Calculations on K/Ta co-doped perovskite CaTiO3 (2 K_Ca + 2 Ta_Ti per 8 f.u.) (single SQS, fully relaxed, space group Cc, pseudocubic a ≤ b ≤ c) with GGA-PBEsol (remark: not checked against measurements; the perovskite cell's tilts and polarity may come from its cation order) yield a maximum deviation from 90° of the angles between lattice vectors of 0.1 °.